DFT results

[PBE+D3] InGa3Te4 in P3m1 (remark: doubtful: it includes the strain energy of another functional's geometry): E_f = -0.35 eV atom⁻¹
[PBE+U] LiTlCr4O9 in C2/m: E_f = -1.89 eV atom⁻¹
[PBE] TaNbN2 in P-6: E_f = -1.17 eV atom⁻¹
[r2SCAN+rVV10] In2Ge4O11 in P-1 (remark: doubtful: it includes the strain energy of another functional's geometry): E_f = -1.67 eV atom⁻¹
[PBE] LiEr4Fe in F-43m: E_f = 0.01 eV atom⁻¹
[rev-vdW-DF2] NbSi3C2Ge2 in P3m1: E_f = 0.13 eV atom⁻¹
[rev-vdW-DF2] BAs in P6_3/mmc: E_f = 0.42 eV atom⁻¹
[LDA] B2NP in P-4m2: E_f = -0.48 eV atom⁻¹
[PET-OMat-S (machine-learned potential)] Zr2VRu3Si3 in Amm2: E_f = -0.77 eV atom⁻¹
[PBEsol] InIO3 in P6_3: E_f = -0.51 eV atom⁻¹
[PBE] Li2PdPbO4 in I-4m2: E_f = -1.12 eV atom⁻¹
[MACE-MPA-0+D3(BJ) (machine-learned potential)] Hf3Zr2S3Se7 in P3m1: E_f = -1.46 eV atom⁻¹